{"formula": "freestanding (110)-oriented Hf0.5Zr0.5O2 thin film 8 cation layers thick, cut from the ferroelectric orthorhombic Pca2_1 phase", "case": "polar axis c, Hf and Zr in alternate planes, with 1 HCl taken up on each face per 37 Å² cell", "xc": "r2SCAN+rVV10", "remark": "not checked against measurements", "avg. bond length (cation layer no. 1 from the surface, top/bottom avg.) [Å]": 2.134, "avg. bond length (cation layer no. 2 from the surface, top/bottom avg.) [Å]": 2.133, "avg. bond length (cation layer no. 3 from the surface, top/bottom avg.) [Å]": 2.135, "avg. bond length (cation layer no. 4 from the surface, top/bottom avg.) [Å]": 2.138}
{"formula": "a free-standing (001) film of 8 cation layers cut from antipolar orthorhombic (Pbca) HfO2", "case": "indexed on a 10.0 × 5.2 × 5.0 Å cell, bare", "xc": "r2SCAN+rVV10", "remark": "not checked against measurements", "avg. bond length (cation layer no. 1 from the surface, top/bottom avg.) [Å]": 2.077, "avg. bond length (cation layer no. 2 from the surface, top/bottom avg.) [Å]": 2.129, "avg. bond length (cation layer no. 3 from the surface, top/bottom avg.) [Å]": 2.133, "avg. bond length (cation layer no. 4 from the surface, top/bottom avg.) [Å]": 2.133}
{"formula": "a free-standing (110) film of 6 cation layers cut from polar orthorhombic (Pca21) ZrO2", "case": "polar axis c, bare", "xc": "r2SCAN+rVV10", "remark": "not checked against measurements", "avg. bond length (cation layer no. 1 from the surface, top/bottom avg.) [Å]": 2.075, "avg. bond length (cation layer no. 2 from the surface, top/bottom avg.) [Å]": 2.142, "avg. bond length (cation layer no. 3 from the surface, top/bottom avg.) [Å]": 2.145}